Relaxed structures from a DFT study of these cases, among others:
- a bilayer of GaSe-type In2SSe (S-In-In-Se from the bottom) in AbbA BccB stacking; sites lettered from the bottom, anions in capitals
- a bilayer of GaSe-type In2SSe (S-In-In-Se from the bottom) in AbbA CaaC stacking; sites lettered from the bottom, anions in capitals
- a bilayer of GaSe-type In2SSe (S-In-In-Se from the bottom) midway between AbbA BccB and AbbA CaaC stacking; sites lettered from the bottom, anions in capitals
- a bilayer of GaSe-type In2SSe (S-In-In-Se from the bottom) in AbbA AbbA stacking; sites lettered from the bottom, anions in capitals
- a bilayer of GaSe-type In2SSe (S-In-In-Se from the bottom) sliding from AbbA BccB to AbbA CaaC stacking; sites lettered from the bottom, anions in capitals
- a bilayer of GaSe-type In2SSe (S-In-In-Se from the bottom) with its upper layer shifted 1/6 of the cell's long diagonal from AbbA AbbA stacking; sites lettered from the bottom, anions in capitals
- a bilayer of GaSe-type In2SSe (S-In-In-Se from the bottom) with its upper layer shifted 5/12 of the cell's long diagonal from AbbA AbbA stacking; sites lettered from the bottom, anions in capitals
- a bilayer of GaSe-type In2SSe (S-In-In-Se from the bottom) with its upper layer shifted 7/12 of the cell's long diagonal from AbbA AbbA stacking; sites lettered from the bottom, anions in capitals

They can include metastable forms, forms that only their symmetry keeps from distorting, and reference structures, such as a clean host or a free molecule. Many lattices were held, and may come from another functional.

A free-standing sheet (4 In, 2 S and 2 Se atoms), relaxed in r2SCAN+rVV10:
8
Lattice="3.4033 -1.9649 0 3.4033 1.9649 0 0 0 28" pbc="T T F"
S 0 0 6.835
In 2.269 0 7.976
In 2.269 0 10.766
Se 0 0 12.089
S 0 0 15.913
In 2.269 0 17.054
In 2.269 0 19.843
Se 0 0 21.164

A free-standing sheet (4 In, 2 S and 2 Se atoms), relaxed in r2SCAN+rVV10 with the layers' lateral shift held:
8
Lattice="3.4033 -1.9649 0 3.4033 1.9649 0 0 0 28" pbc="T T F"
S 0.023 0 6.998
In 2.292 0 8.138
In 2.248 0 10.928
Se 6.781 0 12.251
S 1.159 0 15.751
In 3.422 0 16.891
In 3.382 0 19.681
Se 1.113 0 21.002

A free-standing sheet (4 In, 2 S and 2 Se atoms), relaxed in r2SCAN+rVV10:
8
Lattice="3.4033 -1.9649 0 3.4033 1.9649 0 0 0 28" pbc="T T F"
S 0 0 7.216
In 2.269 0 8.356
In 2.269 0 11.146
Se 0 0 12.466
S 2.269 0 15.534
In 4.538 0 16.673
In 4.538 0 19.463
Se 2.269 0 20.784

A free-standing sheet (4 In, 2 S and 2 Se atoms), relaxed in r2SCAN+rVV10 with the layers' lateral shift held:
8
Lattice="3.4033 -1.9649 0 3.4033 1.9649 0 0 0 28" pbc="T T F"
S 6.793 0 7.178
In 2.255 0 8.318
In 2.283 0 11.108
Se 0.014 0 12.428
S 2.825 0 15.572
In 5.098 0 16.711
In 5.114 0 19.501
Se 2.845 0 20.822

A free-standing sheet (4 In, 2 S and 2 Se atoms), relaxed in r2SCAN+rVV10 with the layers' lateral shift held:
8
Lattice="3.4033 -1.9649 0 3.4033 1.9649 0 0 0 28" pbc="T T F"
S 6.803 0 7.145
In 2.265 0 8.286
In 2.274 0 11.076
Se 0.002 0 12.396
S 3.405 0 15.605
In 5.677 0 16.744
In 5.668 0 19.534
Se 3.4 0 20.854

A free-standing sheet (4 In, 2 S and 2 Se atoms), relaxed in r2SCAN+rVV10 with the layers' lateral shift held:
8
Lattice="3.4033 -1.9649 0 3.4033 1.9649 0 0 0 28" pbc="T T F"
S 0.008 0 7.173
In 2.277 0 8.313
In 2.263 0 11.103
Se 6.796 0 12.423
S 3.984 0 15.577
In 6.252 0 16.716
In 6.226 0 19.506
Se 3.958 0 20.827

A free-standing sheet (4 In, 2 S and 2 Se atoms), relaxed in r2SCAN+rVV10:
8
Lattice="3.4033 -1.9649 0 3.4033 1.9649 0 0 0 28" pbc="T T F"
S 0 0 7.21
In 2.269 0 8.351
In 2.269 0 11.141
Se 0 0 12.459
S 4.538 0 15.541
In 0 0 16.679
In 0 0 19.469
Se 4.538 0 20.79

A free-standing sheet (4 In, 2 S and 2 Se atoms), relaxed in r2SCAN+rVV10 with the layers' lateral shift held:
8
Lattice="3.4033 -1.9649 0 3.4033 1.9649 0 0 0 28" pbc="T T F"
S 6.786 0 6.998
In 2.248 0 8.138
In 2.287 0 10.928
Se 0.024 0 12.25
S 5.646 0 15.751
In 1.113 0 16.891
In 1.158 0 19.681
Se 5.696 0 21.002

A free-standing sheet (4 In, 2 S and 2 Se atoms), relaxed in rev-vdW-DF2:
8
Lattice="3.4269 -1.9785 0 3.4269 1.9785 0 0 0 28" pbc="T T F"
S 0 0 6.836
In 2.285 0 7.991
In 2.285 0 10.795
Se 0 0 12.14
S 0 0 15.861
In 2.285 0 17.019
In 2.285 0 19.823
Se 0 0 21.164

A free-standing sheet (4 In, 2 S and 2 Se atoms), relaxed in rev-vdW-DF2 with the layers' lateral shift held:
8
Lattice="3.4269 -1.9785 0 3.4269 1.9785 0 0 0 28" pbc="T T F"
S 0.027 0 6.995
In 2.312 0 8.15
In 2.26 0 10.954
Se 6.824 0 12.298
S 1.17 0 15.703
In 3.448 0 16.861
In 3.402 0 19.665
Se 1.118 0 21.005

A free-standing sheet (4 In, 2 S and 2 Se atoms), relaxed in rev-vdW-DF2:
8
Lattice="3.4269 -1.9785 0 3.4269 1.9785 0 0 0 28" pbc="T T F"
S 0 0 7.217
In 2.285 0 8.372
In 2.285 0 11.176
Se 0 0 12.518
S 2.285 0 15.482
In 4.569 0 16.639
In 4.569 0 19.443
Se 2.285 0 20.784

A free-standing sheet (4 In, 2 S and 2 Se atoms), relaxed in rev-vdW-DF2 with the layers' lateral shift held:
8
Lattice="3.4269 -1.9785 0 3.4269 1.9785 0 0 0 28" pbc="T T F"
S 6.838 0 7.179
In 2.268 0 8.333
In 2.3 0 11.138
Se 0.016 0 12.479
S 2.843 0 15.52
In 5.132 0 16.677
In 5.151 0 19.481
Se 2.866 0 20.822

A free-standing sheet (4 In, 2 S and 2 Se atoms), relaxed in rev-vdW-DF2 with the layers' lateral shift held:
8
Lattice="3.4269 -1.9785 0 3.4269 1.9785 0 0 0 28" pbc="T T F"
S 6.848 0 7.143
In 2.279 0 8.298
In 2.292 0 11.102
Se 0.004 0 12.444
S 3.43 0 15.555
In 5.717 0 16.713
In 5.707 0 19.517
Se 3.423 0 20.858

A free-standing sheet (4 In, 2 S and 2 Se atoms), relaxed in rev-vdW-DF2 with the layers' lateral shift held:
8
Lattice="3.4269 -1.9785 0 3.4269 1.9785 0 0 0 28" pbc="T T F"
S 0.008 0 7.17
In 2.293 0 8.325
In 2.279 0 11.13
Se 6.843 0 12.47
S 4.014 0 15.529
In 6.299 0 16.686
In 6.266 0 19.49
Se 3.982 0 20.83

A free-standing sheet (4 In, 2 S and 2 Se atoms), relaxed in rev-vdW-DF2:
8
Lattice="3.4269 -1.9785 0 3.4269 1.9785 0 0 0 28" pbc="T T F"
S 0 0 7.207
In 2.285 0 8.362
In 2.285 0 11.166
Se 0 0 12.505
S 4.569 0 15.493
In 0 0 16.649
In 0 0 19.454
Se 4.569 0 20.794

A free-standing sheet (4 In, 2 S and 2 Se atoms), relaxed in rev-vdW-DF2 with the layers' lateral shift held:
8
Lattice="3.4269 -1.9785 0 3.4269 1.9785 0 0 0 28" pbc="T T F"
S 6.83 0 6.994
In 2.261 0 8.149
In 2.305 0 10.953
Se 0.027 0 12.297
S 5.682 0 15.704
In 1.117 0 16.861
In 1.17 0 19.665
Se 5.739 0 21.006

A free-standing sheet (4 In, 2 S and 2 Se atoms), relaxed in optB86b-vdW:
8
Lattice="3.4162 -1.9723 0 3.4162 1.9723 0 0 0 28" pbc="T T F"
S 0 0 6.837
In 2.277 0 7.998
In 2.277 0 10.796
Se 0 0 12.146
S 0 0 15.855
In 2.277 0 17.019
In 2.277 0 19.817
Se 0 0 21.163

A free-standing sheet (4 In, 2 S and 2 Se atoms), relaxed in optB86b-vdW with the layers' lateral shift held:
8
Lattice="3.4162 -1.9723 0 3.4162 1.9723 0 0 0 28" pbc="T T F"
S 0.028 0 6.993
In 2.306 0 8.153
In 2.251 0 10.952
Se 6.801 0 12.301
S 1.168 0 15.7
In 3.439 0 16.863
In 3.39 0 19.661
Se 1.113 0 21.007

A free-standing sheet (4 In, 2 S and 2 Se atoms), relaxed in optB86b-vdW:
8
Lattice="3.4162 -1.9723 0 3.4162 1.9723 0 0 0 28" pbc="T T F"
S 0 0 7.21
In 2.277 0 8.37
In 2.277 0 11.169
Se 0 0 12.516
S 2.277 0 15.484
In 4.555 0 16.646
In 4.555 0 19.444
Se 2.277 0 20.791

A free-standing sheet (4 In, 2 S and 2 Se atoms), relaxed in optB86b-vdW with the layers' lateral shift held:
8
Lattice="3.4162 -1.9723 0 3.4162 1.9723 0 0 0 28" pbc="T T F"
S 6.817 0 7.171
In 2.261 0 8.332
In 2.294 0 11.131
Se 0.016 0 12.477
S 2.834 0 15.522
In 5.116 0 16.685
In 5.135 0 19.483
Se 2.858 0 20.829

A free-standing sheet (4 In, 2 S and 2 Se atoms), relaxed in optB86b-vdW with the layers' lateral shift held:
8
Lattice="3.4162 -1.9723 0 3.4162 1.9723 0 0 0 28" pbc="T T F"
S 6.827 0 7.137
In 2.272 0 8.298
In 2.285 0 11.096
Se 0.004 0 12.443
S 3.419 0 15.556
In 5.7 0 16.719
In 5.689 0 19.517
Se 3.412 0 20.863

A free-standing sheet (4 In, 2 S and 2 Se atoms), relaxed in optB86b-vdW with the layers' lateral shift held:
8
Lattice="3.4162 -1.9723 0 3.4162 1.9723 0 0 0 28" pbc="T T F"
S 0.009 0 7.165
In 2.286 0 8.326
In 2.272 0 11.125
Se 6.821 0 12.47
S 4.001 0 15.529
In 6.279 0 16.691
In 6.247 0 19.489
Se 3.97 0 20.835

A free-standing sheet (4 In, 2 S and 2 Se atoms), relaxed in optB86b-vdW:
8
Lattice="3.4162 -1.9723 0 3.4162 1.9723 0 0 0 28" pbc="T T F"
S 0 0 7.198
In 2.277 0 8.359
In 2.277 0 11.158
Se 0 0 12.502
S 4.555 0 15.496
In 0 0 16.658
In 0 0 19.456
Se 4.555 0 20.802

A free-standing sheet (4 In, 2 S and 2 Se atoms), relaxed in optB86b-vdW with the layers' lateral shift held:
8
Lattice="3.4162 -1.9723 0 3.4162 1.9723 0 0 0 28" pbc="T T F"
S 6.808 0 6.992
In 2.252 0 8.153
In 2.299 0 10.951
Se 0.029 0 12.3
S 5.662 0 15.701
In 1.112 0 16.864
In 1.168 0 19.662
Se 5.722 0 21.008

A free-standing sheet (4 In, 2 S and 2 Se atoms), relaxed in LDA:
8
Lattice="3.3578 -1.9386 0 3.3578 1.9386 0 0 0 28" pbc="T T F"
S 0 0 6.958
In 2.239 0 8.102
In 2.239 0 10.845
Se 0 0 12.172
S 0 0 15.828
In 2.239 0 16.976
In 2.239 0 19.719
Se 0 0 21.042

A free-standing sheet (4 In, 2 S and 2 Se atoms), relaxed in LDA with the layers' lateral shift held:
8
Lattice="3.3578 -1.9386 0 3.3578 1.9386 0 0 0 28" pbc="T T F"
S 0.018 0 7.116
In 2.256 0 8.26
In 2.223 0 11.004
Se 6.696 0 12.331
S 1.137 0 15.669
In 3.371 0 16.817
In 3.343 0 19.561
Se 1.104 0 20.884

A free-standing sheet (4 In, 2 S and 2 Se atoms), relaxed in LDA:
8
Lattice="3.3578 -1.9386 0 3.3578 1.9386 0 0 0 28" pbc="T T F"
S 0 0 7.37
In 2.239 0 8.513
In 2.239 0 11.257
Se 0 0 12.584
S 2.239 0 15.415
In 4.477 0 16.564
In 4.477 0 19.308
Se 2.239 0 20.631

A free-standing sheet (4 In, 2 S and 2 Se atoms), relaxed in LDA with the layers' lateral shift held:
8
Lattice="3.3578 -1.9386 0 3.3578 1.9386 0 0 0 28" pbc="T T F"
S 6.7 0 7.33
In 2.223 0 8.473
In 2.254 0 11.218
Se 0.015 0 12.544
S 2.788 0 15.456
In 5.031 0 16.604
In 5.044 0 19.348
Se 2.806 0 20.671

A free-standing sheet (4 In, 2 S and 2 Se atoms), relaxed in LDA with the layers' lateral shift held:
8
Lattice="3.3578 -1.9386 0 3.3578 1.9386 0 0 0 28" pbc="T T F"
S 6.711 0 7.285
In 2.233 0 8.429
In 2.245 0 11.174
Se 0.004 0 12.5
S 3.361 0 15.499
In 5.602 0 16.648
In 5.592 0 19.392
Se 3.353 0 20.715

A free-standing sheet (4 In, 2 S and 2 Se atoms), relaxed in LDA with the layers' lateral shift held:
8
Lattice="3.3578 -1.9386 0 3.3578 1.9386 0 0 0 28" pbc="T T F"
S 0.007 0 7.322
In 2.245 0 8.466
In 2.234 0 11.21
Se 6.706 0 12.535
S 3.932 0 15.464
In 6.17 0 16.611
In 6.142 0 19.355
Se 3.903 0 20.679

A free-standing sheet (4 In, 2 S and 2 Se atoms), relaxed in LDA:
8
Lattice="3.3578 -1.9386 0 3.3578 1.9386 0 0 0 28" pbc="T T F"
S 0 0 7.36
In 2.239 0 8.504
In 2.239 0 11.248
Se 0 0 12.572
S 4.477 0 15.426
In 0 0 16.573
In 0 0 19.317
Se 4.477 0 20.641

A free-standing sheet (4 In, 2 S and 2 Se atoms), relaxed in LDA with the layers' lateral shift held:
8
Lattice="3.3578 -1.9386 0 3.3578 1.9386 0 0 0 28" pbc="T T F"
S 6.701 0 7.116
In 2.224 0 8.26
In 2.251 0 11.004
Se 0.017 0 12.331
S 5.577 0 15.67
In 1.103 0 16.817
In 1.137 0 19.561
Se 5.615 0 20.884

A free-standing sheet (4 In, 2 S and 2 Se atoms), relaxed in r2SCAN+rVV10 with the layers' lateral shift held:
8
Lattice="3.4033 -1.9649 0 3.4033 1.9649 0 0 0 28" pbc="T T F"
S 3.401 1.942 7.084
In 2.266 -0.024 8.225
In 2.272 0.021 11.015
Se 3.405 -1.938 12.336
S 3.405 0.465 15.665
In 5.676 0.469 16.805
In 5.669 0.516 19.594
Se 3.401 0.515 20.915
